When N on O's site next to interstitial H in bixbyite In2O3 in Ia-3 (charge +1, spin 1/2, about C1 symmetry, nucleus: In with 5 O at 2.14 to 2.32 Å and 1 N at 2.15 Å, 2.15 Å from the atom with the most spin) is calculated with PBEsol on HSE06 geometries (remark: this charge is never the stable one; the isotropic part lacks core polarization), the indium-115 isotropic HFC constant is -194 MHz and the anisotropic ¹¹⁵In hyperfine interaction constant b (A∥ = a + 2b) is -1.91 MHz.
When a Ga vacancy in InGaZnO4 (IGZO) in P2/m (Ga and Zn ordered in rows, charge -2, spin 1/2, about Cs symmetry, nucleus: In with 6 O at 2.10 to 2.25 Å, 3.49 Å from the atom with the most spin) is calculated with PBEsol on HSE06 geometries (remark: this charge is never the stable one; a lower, rearranged state exists; the state is in doubt; the isotropic part lacks core polarization), the indium-115 isotropic HFC constant is -18.6 MHz and the anisotropic ¹¹⁵In hyperfine interaction constant b (A∥ = a + 2b) is 0.05 MHz.